DFT results

* Cs2AuIrCl6 (Fm-3m): PBEsol near-Fermi-level density of states (DOS, window half-width ≈ 0.2 eV) 0.755 states/eV per atom
* CsPrS2 (R-3m): PBEsol+SOC near-Fermi-level density of states (DOS, window half-width ≈ 0.2 eV) 1.847 states/eV per atom, highest spin moment of any atom 1.859 Bohr magnetons, highest atom-resolved orbital moment mL in absolute value 1.993 Bohr magnetons
* B4NAsSb2 (P3m1): OFR2 near-Fermi-level density of states (DOS, window half-width ≈ 0.2 eV) 0.162 states/eV per atom
* MnMo (P4/nmm): BEEF-vdW (remark: not the ground state) near-Fermi-level density of states (DOS, window half-width ≈ 0.2 eV) 1.012 states/eV per atom, Fermi velocity averaged over the Fermi surface 3.187 10⁵ m/s, spin polarization ratio near the Fermi energy 32.15 %, highest spin moment of any atom 1.775 Bohr magnetons